With WC, we obtain for tetragonal LaZnSi (#109) (remark: doubtful: it includes the strain energy of another functional's geometry) a formation energy per atom of -0.62 eV atom⁻¹.

Calculations on TlSnBi (P3m1) with optB86b-vdW yield a density of states within about 0.4 eV of the Fermi energy of 0.499 states/eV per atom.

With GGA-PBEsol, we obtain for tetragonal CuAl5 (#123) a calculated E_gap of 0.00 eV.

Calculations on orthorhombic YRuPd (#74) with TM yield a density of states within about 0.4 eV of the Fermi energy of 0.697 states/eV per atom.

Calculations on a sheet of Ni3GaTe2 (double layer, interlayer rotation 180°, Te at the Ga top site) with r2SCAN+rVV10 yield a density of states within about 0.2 eV of the Fermi energy of 0.587 states/eV per atom and an interlayer binding energy Eb of the two sheets of 0.445 J/m².

With r²SCAN, we obtain for tetragonal FeRuAl2 (#123) a formation energy per atom of -0.47 eV atom⁻¹.

With PET-OMat-S (machine-learned potential), we obtain for CoPdPt6Si4 (Pm) a V/N of 14.6 A^3/atom.

With vdW-DF2, we obtain for orthorhombic Ni4CuAgPb2 (#25) ((1+1) SL) (remark: doubtful: it includes the strain energy of another functional's geometry) a formation energy per atom of 0.36 eV atom⁻¹.